Simulation summary

compound	system	method	remark	C_Q(¹¹⁵In) [MHz]	quadrupolar asymmetry parameter η_Q
amorphous InGaZnO4 cooled from the melt at 3 K/ps	In atom (bonded to 6 O; 3.84 Å from the defect) at interstitial H (charge +1; as a hydroxyl; nearest metals Zn at 2.4 Å, Zn at 2.4 Å, In at 2.6 Å, Zn at 2.7 Å and In at 2.9 Å)	r2SCAN	such values missed their lab check, which had only other elements; a learned potential made the glass	248	0.24